Computed values

We ran MACE-MPA-0 (machine-learned potential) on TiSnS4 (space group P2/m) (remark: doubtful: it includes the strain energy of another functional's geometry) and found that its E_f is -0.8 eV per atom.
We ran PBEsol on the (11-20) surface of GeSi2 (space group P3m1) (7.8 Å film, hydrogen-capped) and found that its electron affinity χ is 3.5 eV.
When a N_i^{×} center in Nb (calculated in a cell of 32 atoms) is calculated with rSCAN, the mean density of states in a window of roughly ±0.4 eV centred on E_F is 1.130 states/eV per atom.
When Zn6Se3Te2S (space group P1) is calculated with HSEsol, the calculated band-gap energy is 1.4 eV.